First-principles data

Task: estimate the transition-state theory on ωB97M(2)//PBE0-D3(BJ) result for the gas-phase reaction MoMe6 + NH3 → MoMe5(NH2) + CH4 (remark: not checked against measurements; the barrier from the reactants' complex may be much higher).
Answer: log10(k_obs/s⁻¹) under pseudo-first-order conditions, 100 Pa co-reactant, 200 °C -6.7, log10(k_obs/s⁻¹) under pseudo-first-order conditions, 100 Pa co-reactant, 300 °C -5.2 and log10(k_obs/s⁻¹) under pseudo-first-order conditions, 100 Pa co-reactant, 400 °C -4.0

Q: What does transition-state theory on ωB97M(2)//ωB97M-V give for the gas-phase reaction Ir(iPr-amd)(chd) + NH3 → Ir(NH2)(chd) + HiPr-amd (chd: 1,3-cyclohexadiene, iPr-amd: N,N'-diisopropylacetamidinato) (remark: not checked against measurements; the saddle lies below the separated products; the barrier from the reactants' complex may be much higher)?
A: The log10(k_obs/s⁻¹) under pseudo-first-order conditions, 100 Pa co-reactant, 200 °C is -3.1, the log10(k_obs/s⁻¹) under pseudo-first-order conditions, 100 Pa co-reactant, 300 °C is -1.4 and the log10(k_obs/s⁻¹) under pseudo-first-order conditions, 100 Pa co-reactant, 400 °C is -1.0.

Task: estimate the transition-state theory on ωB97M(2)//PBE0-D3(BJ) result for the gas-phase reaction SiMe2(OMe)2 + HF → SiMe2F(OMe) + MeOH (remark: not checked against measurements; the barrier from the reactants' complex may be much higher).
Answer: log10(k_obs/s⁻¹) under pseudo-first-order conditions, 100 Pa co-reactant, 200 °C -4.3, log10(k_obs/s⁻¹) under pseudo-first-order conditions, 100 Pa co-reactant, 300 °C -3.1 and log10(k_obs/s⁻¹) under pseudo-first-order conditions, 100 Pa co-reactant, 400 °C -2.3

Task: estimate the transition-state theory on ωB97M(2)//ωB97M-V result for the gas-phase reaction Mo(NMe2)4 + HF → MoF(NMe2)3 + HNMe2 (remark: not checked against measurements; the reactants first form a complex; a lower saddle may have been missed; the barrier from the reactants' complex may be much higher).
Answer: log10(k_obs/s⁻¹) under pseudo-first-order conditions, 100 Pa co-reactant, 300 °C 6.3 and log10(k_obs/s⁻¹) under pseudo-first-order conditions, 100 Pa co-reactant, 400 °C 5.8

Task: estimate the transition-state theory on ωB97M(2)//PBE0-D3(BJ) result for the gas-phase reaction Ti(OMe)4 + NH3 → Ti(NH2)(OMe)3 + MeOH (remark: not checked against measurements; the saddle lies below the separated products; the barrier from the reactants' complex may be much higher).
Answer: log10(k_obs/s⁻¹) under pseudo-first-order conditions, 100 Pa co-reactant, 200 °C -4.1, log10(k_obs/s⁻¹) under pseudo-first-order conditions, 100 Pa co-reactant, 300 °C -2.9 and log10(k_obs/s⁻¹) under pseudo-first-order conditions, 100 Pa co-reactant, 400 °C -2.1

Task: estimate the transition-state theory on ωB97M-V//PBE0-D3(BJ) result for the gas-phase reaction SiHMe(OEt)2 + H2O → SiHMe(OH)(OEt) + EtOH (remark: not checked against measurements; the barrier from the reactants' complex may be much higher).
Answer: log10(k_obs/s⁻¹) under pseudo-first-order conditions, 100 Pa co-reactant, 200 °C -8.6, log10(k_obs/s⁻¹) under pseudo-first-order conditions, 100 Pa co-reactant, 300 °C -6.8 and log10(k_obs/s⁻¹) under pseudo-first-order conditions, 100 Pa co-reactant, 400 °C -5.5

Task: estimate the transition-state theory on ωB97M-V//PBE0-D3(BJ) result for the gas-phase reaction HfCp2Cl2 + HF → HfCpFCl2 + CpH (remark: not checked against measurements; the barrier from the reactants' complex may be much higher).
Answer: log10(k_obs/s⁻¹) under pseudo-first-order conditions, 100 Pa co-reactant, 200 °C -7.3, log10(k_obs/s⁻¹) under pseudo-first-order conditions, 100 Pa co-reactant, 300 °C -5.6 and log10(k_obs/s⁻¹) under pseudo-first-order conditions, 100 Pa co-reactant, 400 °C -4.4

Task: estimate the transition-state theory on ωB97M-V result for the gas-phase reaction MoO2(acac)2 + NH3 → MoO2(NH2)(acac) + Hacac (acac: acetylacetonato) (remark: not checked against measurements; the saddle lies below the separated products; the barrier from the reactants' complex may be much higher).
Answer: log10(k_obs/s⁻¹) under pseudo-first-order conditions, 100 Pa co-reactant, 200 °C -1.1, log10(k_obs/s⁻¹) under pseudo-first-order conditions, 100 Pa co-reactant, 300 °C -0.6 and log10(k_obs/s⁻¹) under pseudo-first-order conditions, 100 Pa co-reactant, 400 °C -0.2